With DFT (PBEsol), we obtain for MnFePt6Ni (Fmm2) a D(E) averaged from about 0.2 eV below to about 0.2 eV above EF of 0.798 states/eV per atom, a spin polarisation in the vicinity of the Fermi level of 13.66 % and a highest spin magnetic moment among all atomic sites of 3.390 μB.
With hybrid DFT (HSE06), we obtain for Ru2Al3 (I4/mmm) (-0.75% [100] uniaxial strain) a D(E) averaged from about 0.2 eV below to about 0.2 eV above EF of 0.185 states/eV per atom.
With DFT (PBEsol), we obtain for NbPtIn (P-62m) a D(E) averaged from about 0.2 eV below to about 0.2 eV above EF of 0.789 states/eV per atom.
With DFT (PBEsol), we obtain for WZn7 (I4/mmm) a D(E) averaged from about 0.2 eV below to about 0.2 eV above EF of 0.259 states/eV per atom.
With DFT (PBEsol), we obtain for CrB-type ScSi (Cmcm) (at 4 GPa) a D(E) averaged from about 0.2 eV below to about 0.2 eV above EF of 0.510 states/eV per atom and a Fermi-surface average of vF of 4.356 10⁵ m/s.
Calculations on CrRh2Te4 (C2/m) (-3% biaxial strain in the (100) plane) with DFT (r2SCAN) yield a D(E) averaged from about 0.2 eV below to about 0.2 eV above EF of 0.483 states/eV per atom, a spin polarisation in the vicinity of the Fermi level of -20.07 % and a highest spin magnetic moment among all atomic sites of 3.249 μB.
With DFT (PBEsol), we obtain for Ti5MnRh4 (P4/mmm) a D(E) averaged from about 0.2 eV below to about 0.2 eV above EF of 0.763 states/eV per atom, a Hill-averaged shear modulus GH of 65.20 GPa, an isotropic Young's modulus in the Voigt–Reuss–Hill (VRH) scheme of 177.0 GPa, a stiffness matrix element C11 of 321.9 GPa, a stiffness matrix element C12 of 127.3 GPa and a stiffness matrix element C13 of 167.4 GPa.
Calculations on TaGe (Immm) with revTPSS yield a D(E) averaged from about 0.2 eV below to about 0.2 eV above EF of 0.224 states/eV per atom and a Fermi-surface average of vF of 4.111 10⁵ m/s.
With r²SCAN+rVV10, we obtain for NbWSe4 (Cm) (on the lattice of NbWS4) a D(E) averaged from about 0.2 eV below to about 0.2 eV above EF of 0.434 states/eV per atom.
Calculations on LaCo2 (Fd-3m) (ferromagnetic (001) planes stacked antiferromagnetically) with DFT (r2SCAN) yield a D(E) averaged from about 0.2 eV below to about 0.2 eV above EF of 0.831 states/eV per atom and a highest spin magnetic moment among all atomic sites of 0.967 μB.
With r²SCAN+SOC, we obtain for Ti2GaC (R3m) (+2% uniaxial strain along [1-100]) a D(E) averaged from about 0.2 eV below to about 0.2 eV above EF of 0.296 states/eV per atom and a Fermi-surface average of vF of 4.760 10⁵ m/s.
With DFT (r2SCAN), we obtain for Ti5Zn2 (C2/m) a D(E) averaged from about 0.2 eV below to about 0.2 eV above EF of 1.146 states/eV per atom.
Calculations on Y4SbTe3 (Cmmm) with OFR2 yield a D(E) averaged from about 0.2 eV below to about 0.2 eV above EF of 0.493 states/eV per atom.
With GFN1-xTB (tight binding), we obtain for NbMoS4 (R3m) (at 3 gigapascals) (remark: doubtful: the average over energy may be far from the value at the Fermi level itself, and can even change the other way) a D(E) averaged from about 0.2 eV below to about 0.2 eV above EF of 0.722 states/eV per atom.
With TM, we obtain for Ca2PdAu3In2 (P3m1) ((0001) in-plane biaxial strain of +1%) a D(E) averaged from about 0.2 eV below to about 0.2 eV above EF of 0.481 states/eV per atom.
Calculations on V4TiC5 (R-3m) (under biaxial strain of +2% in the (0001) plane, other dimensions fixed) with hybrid DFT (HSE06) yield a D(E) averaged from about 0.2 eV below to about 0.2 eV above EF of 0.234 states/eV per atom, a strain energy of 17.67 meV/atom and a mean in-plane normal stress in the tension-positive convention of 15.15 GPa.
Calculations on MgZrHg (P4/nmm) (lattice fixed to that of MgZrZn) with DFT-LDA yield a D(E) averaged from about 0.2 eV below to about 0.2 eV above EF of 0.506 states/eV per atom.
Calculations on cubic perovskite SrTaO3 (Pm-3m) (+3% biaxial strain in the (110) plane) with r²SCAN+SOC yield a D(E) averaged from about 0.2 eV below to about 0.2 eV above EF of 0.238 states/eV per atom, a strain energy of 21.19 meV/atom and a mean in-plane normal stress in the tension-positive convention of 8.478 GPa.
With DFT (PBEsol), we obtain for Ce2AgAuSi2 (P3m1) (remark: doubtful: the average over energy may be far from the value at the Fermi level itself, and can even change the other way) a D(E) averaged from about 0.2 eV below to about 0.2 eV above EF of 3.041 states/eV per atom.
With DFT (PBEsol), we obtain for TaMo8 (I4/mmm) ((100) in-plane biaxial strain of +1.5%) a D(E) averaged from about 0.2 eV below to about 0.2 eV above EF of 0.569 states/eV per atom, a strain energy of 10.65 meV/atom and a mean in-plane normal stress in the tension-positive convention of 7.438 GPa.
With hybrid DFT (HSE06), we obtain for PdSi2 (Pnnm) a D(E) averaged from about 0.2 eV below to about 0.2 eV above EF of 0.246 states/eV per atom.
With DFT (PBEsol), we obtain for Cr8Ni (I4/mmm) a D(E) averaged from about 0.2 eV below to about 0.2 eV above EF of 1.229 states/eV per atom, a Hill-averaged shear modulus GH of 78.50 GPa, an isotropic Young's modulus in the Voigt–Reuss–Hill (VRH) scheme of 214.7 GPa, a stiffness matrix element C11 of 417.2 GPa, a stiffness matrix element C12 of 199.1 GPa and a stiffness matrix element C13 of 186.1 GPa.
With hybrid DFT (HSE06), we obtain for Mo3Co2Cu3 (R32) (remark: doubtful: a missing or small moment may come from starting with too little spin, or none) a D(E) averaged from about 0.2 eV below to about 0.2 eV above EF of 0.655 states/eV per atom.
With DFT-LDA, we obtain for Fe6In2N (P4/mmm) a D(E) averaged from about 0.2 eV below to about 0.2 eV above EF of 0.856 states/eV per atom, a spin polarisation in the vicinity of the Fermi level of -49.37 % and a highest spin magnetic moment among all atomic sites of 2.165 μB.